First-principles data

| crystal | space group | system | method | remark | activation energy of diffusion at a fixed vacancy concentration [eV] |
|---|---|---|---|---|---|
| TiB2 | P6/mmm | Ge diffusing by the vacancy mechanism, on Ti's site, paired with a vacancy of Ti | optB86b-vdW on r2SCAN geometries | the same calculation in r2SCAN missed its lab check; may not be converged with the cell's size | 4.08 |